DFT results

[r2SCAN ΔSCF] a-InGaZnO4, O atom (neighbours Ga at 1.95 Å (which has 4 O), Zn at 2.11 Å (4 O), Zn at 2.17 Å (5 O), In at 2.20 Å (5 O); 2.24 Å from the defect) at an O vacancy (charge +2; the missing O was bonded to 1 In, 1 Ga and 2 Zn; nearest metals Zn at 1.9 Å, Ga at 2.4 Å, Zn at 2.5 Å, In at 2.6 Å and Ga at 3.4 Å) (remark: not checked against measurements; a learned potential made the glass; includes a lasting rearrangement of the glass; without the cell's charged background, about 0.2 eV higher per unit of positive charge): O 1s chemical shift in binding energy, referenced to the average of all O sites in the defect-free film = 0.64 eV